First-principles data

bare W(110), ordered monolayer of the carboxylic acid C9H18O2 (R-COOH → RCOO* + ½ H2, R = octyl), 3.54 molecules per nm², 1 per cell
functional: optB88-vdW on rev-vdW-DF2 geometries
remark: this kind of calculation missed its lab check; such changes were mostly too negative; noisy by about 0.05 eV; a carboxylate has bent over, and binds through its carbon too
WF shift vs. uncoated substrate: -1.01 eV

one Cr atom on a free-standing octahedral (1T) HfSe₂ monolayer missing one Se atom from the upper face and a nearest Se atom from the lower face, TS for passing through the sheet
functional: r²SCAN+rVV10
remark: the spin state depends on the k-mesh
local magnetic moment on the Cr atom from Hirshfeld partitioning: 4.27 μ_B
total magnetisation: 4 μ_B

orthorhombic La₃Tl₅ (space group No. 63), relaxed using the r2SCAN functional, b the shortest axis and c the longest
functional: PBEsol + Boltzmann transport with a constant mean free path
remark: the same calculation in r2SCAN missed its lab check
low-field ordinary Hall constant at 295 K for a field applied along the a direction (positive if hole-like): -4.26 ×10⁻¹⁰ m³/C
ordinary Hall coefficient R_0 at 295 K in a weak field parallel to b (negative for electron-like carriers): -1.55 ×10⁻¹⁰ m³/C
ordinary Hall resistivity per unit field ρ_H/B at 295 K for weak B along c (negative for electron-like conduction): 0.403 ×10⁻¹⁰ m³/C
orientationally averaged weak-field ordinary Hall coefficient at 295 K: -1.80 ×10⁻¹⁰ m³/C

diamond cubic Si (space group Fd-3m), B on Si's site next to Pt on Si's site, charge 0, spin 1/2, about C3v symmetry, nucleus: Si with 1 B at 2.07 Å and 3 Si at 2.38 to 2.40 Å, 2.07 Å from the atom with the most spin, mean of 3 alike
functional: HSE
atomic spin population (Voronoi partitioning): 0.013 electrons
s contribution to the site's PAW-sphere spin magnetisation: -0.002 electrons
p-orbital spin population in the atom's PAW sphere: -0.004 electrons
integrated d spin density inside the atomic PAW sphere: 0.006 electrons

CH₂C(CH₂)O* → CH₂C(CH)O* + H* on Ru(10-15)
functional: rev-vdW-DF2
TS C···H distance (bond cleavage): 1.58 angstrom
absolute value of the transition-state imaginary frequency, frozen slab: 850 1/cm
Bader charge on the adsorbate in the transition state (net): -0.90 e
zero-point energy correction to the forward activation energy: -0.17 eV

low-density a-InGaZnO₄ (ρ = 4.75 g/cm³), O atom (of a hydroxyl; neighbours Ga at 1.96 Å (which has 4 O), In at 2.20 Å (6 O), In at 2.49 Å (6 O); H at 0.982 Å; 0.98 Å from the defect) at interstitial H (charge +1; as a hydroxyl; nearest metals Zn at 2.4 Å, Ga at 2.5 Å, Ga at 2.6 Å, In at 2.8 Å and In at 3.0 Å)
functional: HSE06 on r²SCAN geometries
remark: such values missed their lab check; a learned potential made the glass; includes a lasting rearrangement of the glass
¹⁷O QCC (C_Q): -5.24 MHz
quadrupolar asymmetry parameter η_Q: 0.72

V_Si near the interface of Si₀.₇₅Ge₀.₂₅ grown pseudomorphically on Si(001), distance into Si₀.₇₅Ge₀.₂₅ from interface 1: 7.6 Å, first coordination shell of 1 Ge and 3 Si
functional: TASK
remark: one site in one model; one charge is only metastable; the same calculation in HSE06 missed its lab check
trap energy E_T − E_V for the +2/+1 transition, with respect to the Si₀.₇₅Ge₀.₂₅ valence band: -0.28 eV
trap energy E_T − E_V for the +1/0 transition, with respect to the Si₀.₇₅Ge₀.₂₅ valence band: -0.28 eV

4H-silicon carbide, Cu substituting for Si (Cu_Si), 4H structure, hexagonal Si site, charge-neutral, spin moment 3 μ_B, 1×10²⁰ defects per cm³, at 300 K in the relaxation time approximation
functional: PBEsol (partly with r²SCAN force constants) + T-matrix and Boltzmann transport
remark: the same calculation in r2SCAN missed its lab check; leaves out scattering by the defect's spin or reorientation; from a small supercell, whose images affect the defect strongly
frequency at which the cumulative κ_L reaches 50% of its total: 2.6 THz
Λ_ph at 50% cumulative κ_ph: 1300 nm

isolated Ne⁰–Na⁰ atom pair, lowest electronic state found, unrestricted calculation
functional: scalar-relativistic LDA
remark: unlike r2SCAN's
twice the total spin projection (2S_z) at 0.45 Å: 1
twice the total spin projection (2S_z) at 0.5 Å: 1

isolated Mn⁰–Tl⁰ atom pair, lowest electronic state found, head-on collision, vs. center-of-mass energy
functional: scalar-relativistic CCSD(T)
remark: not checked against measurements; lacks spin-orbit coupling, which matters here
r_min at 1 eV: 2.252 angstrom
r_min at 3 eV: 2.037 angstrom
r_min at 10 eV: 1.738 angstrom
r_min at 30 eV: 1.463 angstrom
r_min at 100 eV: 1.152 angstrom

(CH₃)₃CN adlayer on the Si-terminated TaSi₂ (10-12) facet, lateral cell area: 2.04 nm²
functional: rev-vdW-DF2
remark: not checked against measurements; the surface itself rearranges; a forced packing, past saturation
integral formation energy per adsorbate at 4.4 nm⁻² coverage, vs. CH₄(g), NH₃(g) and H₂(g): 2.67 eV

WSCl₃ + Cl channel of gas-phase WSCl₄ dissociation
functional: PBE0-D3(BJ)//ωB97X-D3(BJ)
remark: not checked against measurements
bond dissociation energy at 0 K: 2.94 eV

GaN (gallium nitride), interstitial O (Oᵢ), charge state 0, Cs symmetry
functional: r²SCAN
d(O–N) at the defect: 1.458 angstrom
total spin moment m_spin: 0 μ_B

gas-phase ion-pair formation e⁻ + Hf(NEt2)2 → Hf(NEt2)⁺ + NEt2⁻ + e⁻
functional: B2GP-PLYP-D3(BJ)//ωB97X-D3(BJ)
remark: not checked against measurements
thermodynamic threshold (T = 0 K): 8.90 eV

non-crystalline In–Ga–Zn oxide with [In]:[Ga]:[Zn] = 1:1:4, Zn atom (bonded to 4 O; to 5 O without the defect; 3.81 Å from the defect) at interstitial H (charge -1; as a hydroxyl; nearest metals Zn at 2.5 Å, Zn at 2.6 Å, In at 2.7 Å, In at 2.8 Å and Zn at 2.9 Å)
functional: r²SCAN
remark: not checked against measurements; a learned potential made the glass; it may ionize in a larger cell; metals trap two of the electrons, and in HSE06 such forms are almost never as stable as charge +1; without the cell's charged background, about 0.2 eV higher per unit of positive charge; with the core hole its sign may differ
ΔE_B(Zn 1s, initial state) with respect to the pristine-film Zn average: 0.15 eV
initial-state contribution to the Zn 1s binding energy shift, referenced to the same atom with no defect present: -0.01 eV

gas-phase dissociative electron attachment e⁻ + AlH2Me → AlH2 + CH3⁻
functional: CCSD(T)//ωB97X-D3(BJ)
remark: not checked against measurements
thermodynamic threshold (T = 0 K): 3.44 eV

aqueous [VF(H2O)5]²⁺, octahedral, triplet
functional: ωB97M-V/SMD//B3LYP-D4 with no outer waters
energy of the highest occupied molecular orbital: -10.426 eV
energy of the lowest unoccupied molecular orbital (which may be diffuse): -0.727 eV
solvation energy from a continuum solvent model: -971.6 kJ mol⁻¹
dipole moment about the center of mass: 6.99 D

amorphous In-Ga-Zn oxide (In:Ga:Zn = 2:1:1), In atom (bonded to 5 O and 1 H; to 6 O without the defect; 2.07 Å from the defect) at an O vacancy holding two H (charge +2; as one H on metal and a hydroxyl; the missing O was bonded to 2 In and 2 Zn; nearest metals Zn at 1.9 Å, In at 2.2 Å, In at 2.2 Å, Zn at 2.6 Å and Zn at 3.5 Å)
functional: r²SCAN
remark: not checked against measurements; a learned potential made the glass; without the cell's charged background, about 0.2 eV higher per unit of positive charge; with the core hole its sign may differ
ΔE_B(In 1s, initial state) with respect to the pristine-film In average: 0.51 eV
initial-state contribution to the In 1s binding energy shift, referenced to the same atom with no defect present: 0.47 eV

F-terminated bixbyite In₂O₃(111) (10.1 F nm⁻²), etch step *InF4 + *O + HF(g) + HF(g) → *InF4-F + *O-H + HF(g) (HF splitting its H-F bond over InF4 and O, with a second HF as the proton's relay), A = 1.78 nm² per surface cell
functional: r²SCAN+rVV10
remark: not checked against measurements; other bonds change too; the surface has many forms, and lower ones may exist
total adsorption energy of both molecules before reaction, negative if bound: -2.22 eV

hexagonal cadmium sulfide, Hf substituting for Cd (Hf_Cd)
functional: DD-RSH-CAM + a hydrogenic model with r²SCAN's band mass
remark: spin-orbit coupling matters here, and is left out; not converged with the cell's size; less sure for a partly filled d or f shell
double donor level (2+/+) above E_v: 2.69 eV
double donor level (2+/+) below E_c: 0.12 eV
donor level (+/0) above E_v: 2.78 eV
donor level (+/0) below E_c: 0.03 eV

organosilicate glass (SiCOH) with CH3/Si = 2/3 (Si₂₇C₁₈O₄₅H₅₄ model), reaction Si-O + H2 → Si-H + H-O of one molecule with one Si-O bond, state: reactant complex, site: one bond picked for low E_TS, r = 1.64 Å, attacked Si coordination: 3 O + 1 C, leaving O coordination: 2 Si at 127° to the bond
functional: r²SCAN+rVV10
remark: the glass is a bond-switching model
distance of the departing oxygen atom from the attacked silicon atom: 1.64 angstrom
separation between the Si under attack and the incoming molecule's attacking H: 3.32 angstrom
interatomic distance between the reacting molecule's attacking H and the migrating H: 0.74 angstrom
distance between the leaving-group oxygen and the transferring hydrogen: 2.52 angstrom

amorphous SiO₂ surface model (OH coverage = 4.1 nm⁻²), band of the antisymmetric C-H stretch of CH3 bonded to N (the 3rd highest in wavenumber of 3 such; 2 modes per cell) at the reacting site after the step O-H* + O-Hf(C5H5)(NMe2)2* → (O)2Hf(C5H5)(NMe2)* + HNMe2 (earlier: HfCp(NMe2)3 binds at O-H and loses NMe2 as HNMe2), A_cell = 1.5 nm²
functional: rev-vdW-DF2
remark: not checked against measurements; one small patch, and a learned potential made the glass; the product may have lower forms
per-cell infrared absorption intensity for light polarized normal to the surface: 6.5 km/mol

Zn₀.₆₇Mg₀.₃₃O:S (wurtzite, 2.08% of anion sites substituted), stress-free, Zn₃₂Mg₁₆O₄₇S SQS supercell, one configuration
functional: r²SCAN
remark: not checked against measurements
static dielectric constant in the c-plane, strain-clamped: 7.42
clamped static relative permittivity along the c axis: 8.44

elementary step cyclo[CH(CH₂CH₃)CH₂CH₂CH₂CH₂]* → cyclo[C(CH₂CH₃)CH₂CH₂CH₂CH₂]* + H* on the Ir(211) surface
functional: harmonic transition-state theory on RPBE//rev-vdW-DF2
remark: the reactant is unbound in this method, so this means little
log10 of the forward rate constant in s⁻¹ at 200 °C: 5.1
log10 of the forward rate constant in s⁻¹ at 300 °C: 6.4
log10 of the forward rate constant in s⁻¹ at 400 °C: 7.3

[Mn(NH₃)(H₂O)₅]²⁺(aq) ⇌ [Mn(NH₃)(OH)(H₂O)₄]⁺(aq) + H⁺(aq)
functional: ωB97M-V/SMD//B3LYP-D4 with 12 explicit outer waters
remark: this method missed its lab check; the method's mean absolute error on like measurements is 1.6 log units
acid ionization constant (pK_a) at 25 °C: 9.6
standard molar Gibbs energy of reaction at 25 °C: 54.9 kJ mol⁻¹

gas-phase dissociative ionization e⁻ + Sn(O)Me → SnMe⁺ + O + 2 e⁻
functional: r²SCAN-D4//ωB97X-D3(BJ)
remark: not checked against measurements
thermodynamic threshold (T = 0 K): 10.82 eV

amorphous In-Zn mixed oxide with a molar In-to-Zn ratio of 1:5, Zn atom (bonded to 4 O at 1.92 to 2.09 Å), quenched sample no. 2, free of defects
functional: r²SCAN
remark: such values missed their lab check; a learned potential made the glass
electric quadrupole interaction constant C_Q(⁶⁷Zn): 27.5 MHz
quadrupolar asymmetry parameter η_Q: 0.83

gaseous BiH3, name: bismuth trihydride
functional: PBE0-D3(BJ)//ωB97X-D3(BJ)
remark: not checked against measurements; the ion is at best metastable
adiabatic electron affinity: -0.29 eV
VDE of the anion: 0.75 eV

manganese-doped ZrO₂ in the polar Pca2_1 phase, Mn on 9.38% of cation sites with compensating V_O on 4.69% of O sites, zero stress, one Zr₂₉Mn₃O₆₁ SQS supercell, best unconstrained minimum-energy path found for switching 32 f.u.
functional: r²SCAN+rVV10
remark: a more distorted form of the stress-free polar phase is lower
transition-state volume per cation: 33.78 Å^3
calculated band-gap energy (at the transition state): 1.75 eV

amorphous Si₃N₄ with 4.3 NH₂ and 4.3 NH per 100 Å² of surface, HCOOH adsorbed, slab cell with a surface area of 1.16 nm²
functional: r²SCAN+rVV10
remark: one patch of a glass that a learned potential made; the slab has a lower form
minimum H(molecule)–N(surface) distance: 1.51 angstrom
minimum O(molecule)–H(surface) distance: 1.86 angstrom
maximum O-H bond elongation upon adsorption: 10 %
Q_Bader(adsorbate): -0.11 e

(Na, F) co-substituted perovskite SrTiO₃ (1 Na on Sr sites and 1 F on O sites per 8 formula units), most stable configuration found, fully relaxed, monoclinic Cm, pseudocubic a ≤ b ≤ c
functional: r²SCAN+rVV10
remark: not checked against measurements; the cell is polar, so this may be a frozen ferroelectric's response; omits the quantum motion that keeps real SrTiO3 non-polar; includes local shifts around the defects
point-charge polarization with formal ionic charges: 12.9 μC/cm2

silicon nitride wet-etch step in which H2O cleaves the Si-N bond of the model cluster Si(NH₂)(OH)₂-NH₂ in aqueous solution, in neat water with 3 additional explicit waters, associative route
functional: LC-ωPBE-D3(BJ)/SMD//B3LYP-D4
remark: this method missed its lab check; ωB97M-V's Si-N barriers are far below those from measured etch rates
effective activation Gibbs energy at 25 °C (maximum rise above the lowest preceding minimum, reactants included): 54.9 kJ mol⁻¹
log₁₀(k_TST/s⁻¹) per bond (pure H₂O, 25 °C): 3.2